{"compound": "Ru(0001) with 1.0 F per nm² on its terrace", "system": "etch step *RuF3 + *F → RuF4(g) (the Ru is an adatom, and takes F from the terrace), 1.01 nm² cell", "method": "transition-state theory on RPBE//r2SCAN+rVV10", "remark": "not checked against measurements; a higher saddle may lie on the way; a structure isn't fully relaxed; the products lie above the transition state", "log10(k/s⁻¹) for barrier crossing at 25 °C": 2.1, "log10(k/s⁻¹) for barrier crossing at 250 °C": 6.6, "log10(k/s⁻¹) for barrier crossing at 600 °C": 9.0}